First-principles data

Compound; Symmetry; Case; Theory; Result; observed
barium tetratitanate; #59; -; r2SCAN+rVV10; "density 4.54 g/cc; E_hull (compound itself excluded from the hull) 12 meV atom⁻¹; E_coh 6.82 eV per atom"; density 4.6 g/cm³ (given as specific gravity)
Cr3RbO8; #12; -; r2SCAN+rVV10; "density 3.41 g/cc; E_hull (compound itself excluded from the hull) -19 meV atom⁻¹; E_coh 4.99 eV per atom"; -
GaMnSi; #129; -; r2SCAN; "density 6.02 g/cc; E_hull (compound itself excluded from the hull) 55 meV atom⁻¹; E_coh 3.75 eV per atom; density of states at the Fermi energy 0.31 per eV per atom"; -
Ag4K2S3; #12; -; r2SCAN; "density 4.89 g/cc; E_hull (compound itself excluded from the hull) -1 meV atom⁻¹; E_coh 3.05 eV per atom"; -
Bi4Pt2Li; #166; -; r2SCAN+D4; "density 11.86 g/cc; E_hull (compound itself excluded from the hull) 23 meV atom⁻¹; density of states at the Fermi energy 0.26 per eV per atom"; -
VBe4; I4/mmm; -; r2SCAN; "density 3.20 g/cc; E_hull (compound itself excluded from the hull) 175 meV atom⁻¹; E_coh 3.99 eV per atom; density of states at the Fermi energy 0.24 per eV per atom"; -
Zr3N2; #12; -; r2SCAN; "density 6.85 g/cc; E_coh 6.93 eV per atom; density of states at the Fermi energy 0.433 per eV per atom"; -
rucklidgeite (Bi2PbTe4); -; NM calculation; r2SCAN+rVV10; "density 7.78 g/cc; E_coh 2.94 eV per atom"; Bi2PbTe4 (trigonal, R-3m): density 7.92 g/cm³
Ti5La4Si4O22; #12; -; r2SCAN; "density 4.93 g/cc; E_hull (compound itself excluded from the hull) -3 meV atom⁻¹; E_coh 6.83 eV per atom"; -
Ge2Te2Se; #36; -; r2SCAN+rVV10; "density 6.07 g/cc; E_hull (compound itself excluded from the hull) 77 meV atom⁻¹; E_coh 3.20 eV per atom; density of states at the Fermi energy 0.45 per eV per atom"; -
Al6Co5Mn; #65; -; r2SCAN; "density 6.01 g/cc; E_hull (compound itself excluded from the hull) 32 meV atom⁻¹; E_coh 4.50 eV per atom; density of states at the Fermi energy 0.24 per eV per atom"; -
PtZr2Si2; #12; -; r2SCAN; "density 8.42 g/cc; E_hull (compound itself excluded from the hull) 40 meV atom⁻¹; E_coh 6.37 eV per atom; density of states at the Fermi energy 0.46 per eV per atom"; -
Al27TlCu8As18Se18; #6; NM calculation; r2SCANh; density 4.31 g/cc; -
AgHg2BS4; Pmn21; -; r2SCAN; "density 6.46 g/cc; E_hull (compound itself excluded from the hull) 29 meV atom⁻¹; E_coh 3.00 eV per atom"; -
Mg3Rh4B2; P2/m; -; r2SCAN; "density 7.19 g/cc; E_hull (compound itself excluded from the hull) 23 meV atom⁻¹; E_coh 4.93 eV per atom; density of states at the Fermi energy 0.30 per eV per atom"; -
Mn2TiB4; #71; -; PBEsol; "density 5.79 g/cc; E_hull (compound itself excluded from the hull) 43 meV atom⁻¹; density of states at the Fermi energy 0.40 per eV per atom"; -
LuAP; #62; -; r2SCAN; "density 8.37 g/cc; E_hull (compound itself excluded from the hull) 8 meV atom⁻¹; E_coh 6.90 eV per atom"; density 8.3 g/cm³ (perovskite, single crystal, Ce-activated)
TiAg15; Pmmm; -; r2SCAN; "density 10.01 g/cc; E_coh 2.96 eV per atom; density of states at the Fermi energy 0.339 per eV per atom"; -
Co6ScAs4; #187; -; r2SCAN; "density 8.17 g/cc; E_hull (compound itself excluded from the hull) 58 meV atom⁻¹; E_coh 4.33 eV per atom; density of states at the Fermi energy 0.40 per eV per atom"; -
orthorhombic magnesium germanium nitride; -; -; r2SCAN; "density 4.42 g/cc; E_coh 4.53 eV per atom"; density 4.41 g/cm³ (X-ray density, X-ray powder diffraction)
Ni4Sc3Y; #11; -; r2SCAN; "density 5.53 g/cc; E_hull (compound itself excluded from the hull) 30 meV atom⁻¹; E_coh 4.76 eV per atom; density of states at the Fermi energy 0.70 per eV per atom"; -
Ga4Na3KSe6; #12; -; r2SCAN+rVV10; "density 4.14 g/cc; E_hull (compound itself excluded from the hull) -11 meV atom⁻¹; E_coh 3.37 eV per atom"; -
wolframite-type nickel tungstate; -; -; r2SCAN; "density 8.00 g/cc; E_hull (compound itself excluded from the hull) -60 meV atom⁻¹"; -
V3Ra2O9; #9; -; r2SCAN+U; "density 5.90 g/cc; E_hull (compound itself excluded from the hull) 6 meV atom⁻¹"; -
Ta6TeSe2; #12; -; r2SCAN+D4; "density 12.44 g/cc; E_hull (compound itself excluded from the hull) 8 meV atom⁻¹; density of states at the Fermi energy 0.67 per eV per atom"; -
Hf3Ba2O8; #12; -; r2SCAN; "density 7.31 g/cc; E_hull (compound itself excluded from the hull) 105 meV atom⁻¹; E_coh 7.13 eV per atom"; -
Ruddlesden-Popper ZrBa2O4; -; -; r2SCAN+rVV10; "density 6.08 g/cc; E_hull (compound itself excluded from the hull) -8 meV atom⁻¹; E_coh 6.57 eV per atom"; -
V4Ti2O9; #165; -; r2SCAN+rVV10; "density 4.87 g/cc; E_hull (compound itself excluded from the hull) -13 meV atom⁻¹; E_coh 6.61 eV per atom"; -
UFeAl2; Cmcm; -; r2SCAN; "density 8.49 g/cc; E_hull (compound itself excluded from the hull) -11 meV atom⁻¹; E_coh 4.60 eV per atom; density of states at the Fermi energy 0.51 per eV per atom"; -
β-PtO2; Pnnm; -; r2SCAN; "density 11.73 g/cc; E_coh 4.41 eV per atom"; PtO2 (P-3m1): density 10.2 g/cm³
rock-salt HfN; Fm-3m; -; r2SCAN; "density 13.86 g/cc; E_hull (compound itself excluded from the hull) 37 meV atom⁻¹; density of states at the Fermi energy 0.30 per eV per atom"; density 14 g/cm³ (theoretical density)
TmTaO4; P2/c; -; r2SCAN; "density 9.67 g/cc; E_hull (compound itself excluded from the hull) -68 meV atom⁻¹"; -